Computed values

TaRhAl₂ (space group P4/mmm) by r2SCAN meta-GGA → volume-specific absorption cross-section σ_abs/V of a small sphere in H₂O (400–700 nm) 15 μm²/μm³, volume-specific absorption cross-section σ_abs/V of a small sphere in H₂O (700–1350 nm) 4.7 μm²/μm³
MoCo₂Rh (space group Ama2) by r2SCAN meta-GGA → plasma frequency 2.45 eV, square root of the mean-square Fermi velocity 2.19 ×10⁵ m/s, product of resistivity and mean free path 21.3 ×10⁻¹⁶ Ω m², smallest principal plasma frequency 2.18 eV, ħω_p (max) 2.72 eV, ρ × λ (best axis) 17.0 ×10⁻¹⁶ Ω m²
C9H12INO3 (space group P21) by r2SCAN+rVV10 → bulk elastic modulus 16 GPa
YTiO₃F (space group C2/m) by r2SCAN meta-GGA → electron effective mass m* 5.30 m_0
Fr₂PaCl₆ (space group P3̄m1) by r2SCAN+rVV10 → Bader volume averaged over Fr sites 41.3 Å3, Bader volume averaged over Pa sites 19.4 Å3, Bader volume averaged over Cl sites 32.8 Å3
BaAgCuSe₂ (space group Cmme) by r2SCAN+rVV10 → convex hull distance ΔE_hull 55 meV/atom, cohesive energy of the solid 3.99 eV/atom, calculated density 6.48 g cm⁻³
SrPt₄In₆ (space group I4̄2m) by r2SCAN meta-GGA → real part of the dielectric constant at a wavelength of 633 nm 17, imaginary part of the dielectric constant at a wavelength of 633 nm 20
MgZr₄In₅ (space group P4/mmm) by r2SCAN meta-GGA → formation energy per atom -0.36 eV/atom